Si, C_{i}–O_{i} center, charge +1, spin 1/2, about Cs symmetry, nucleus: Si with 1 O at 1.77 Å, 1 C at 1.82 Å and 3 Si at 2.32 to 2.59 Å, 1.82 Å from the atom with the most spin, mean of 2 alike by r2SCAN on HSE06 geometries (remark: sensitive to the k-mesh; rough, as it's sensitive to the k-mesh; the isotropic part lacks core polarization) -> isotropic hyperfine interaction with the ²⁹Si nucleus 34.5 MHz, anisotropic part b of the silicon-29 hyperfine interaction (where A∥ = a + 2b) 1.00 MHz